Compound & Space group & Case & Functional & Remark & Result \\
\hline
GeSe$_{2}$ glass & - & reaction Se-Se + CH3OH → Se-OCH3 + H-Se of one molecule with one Se-Se bond, one bond chosen as typical (2.34 Å), attacked Se coordinated by 1 Se and 1 Ge, leaving Se by 1 Se and 1 Ge, angle to the bond 98° & r2SCAN on r2SCAN+rVV10 geometries & not checked against measurements; a learned potential made the glass; counted from a lower form of the glass & encounter complex energy relative to the infinitely separated molecule and glass -0.21 eV \\
Au & Fm-3m & Ta migration by the vacancy mechanism, path: the lowest for long-range travel, on Au's site, paired with a vacancy of Au & RPBE & - & E$_{m}$ 1.69 eV \\